First-principles data

MnCl2 in C2/m, #12 by r2SCAN+rVV10 -> maximum local spin moment 4.458 Bohr magnetons
W2Ta3 in Fmmm, neutral W vacancy, 35-atom cell by r2SCAN -> near-Fermi-level density of states (DOS, window half-width ≈ 0.4 eV) 0.914 states/eV per atom
sudburyite (PdSb), Pb at the Sb position, 1 out of 16 by LDA -> near-Fermi-level density of states (DOS, window half-width ≈ 0.4 eV) 0.432 states/eV per atom
Li2ZrMoO6 in R-3, #148 by LDA -> low-frequency dielectric constant 131.6
1T-PtSe2 in P-3m1, #164, isolated sheet, 3L by PBE+D3(BJ) -> cleavage energy Ecl 0.74 J m-2
HfSSe in P2/m, #10, I at the Se position, 1 out of 8 by LDA -> calculated maximum gap around the Fermi energy 0.400 eV, calculated HOMO-LUMO gap 0.000 eV
Ge2Sb2Se5 in Cm, #8, (010) face, film 5.6 angstroms in thickness by LDA -> ionization potential (IP) 4.71 eV
InCu3O2 in R-3m, #166 by PBE -> volume per atom 16.4 A^3/atom
rocksalt HfN, neutral H interstitial, N-rich case, periodic cell with 32 atoms by MACE-MPA-0 (machine-learned potential) -> E_f 0.89 eV
β-TaNO in P21/c, (010) surface, 10.1 Å film by PBE -> average nearest-neighbor distance 1.991 Å, film thickness measured between the outermost atomic centers 9.065 Å, shortest interatomic distance 1.895 Å
C54-TiSi2 by LDA -> near-Fermi-level density of states (DOS, window half-width ≈ 0.2 eV) 0.353 states/eV per atom
TiVO4 in Cmmm, #65, neutral B interstitial, 24 atoms/cell by LDA -> maximum atomic displacement in the host lattice 0.344 Å
ZrO2 in C2/m, (100) surface, 6.3 Å film by revPBE -> ionization potential (IP) 7.36 eV
SrLaCuO4 in I4mm, (100) surface, 9.5 Å film by vdW-DF-cx (remark: doubtful: it includes the strain energy of another functional's geometry) -> surface energy 1.43 J m-2
MgPb in R-3m, #166, (11-20) face, film 3.6 angstroms in thickness by PBE -> work function Φ 3.99 eV
B6N3Sb2P in P31m, #157 by PET-OMAD-S (machine-learned potential) -> ω_max(Γ) of the simulation cell 931.3 cm^-1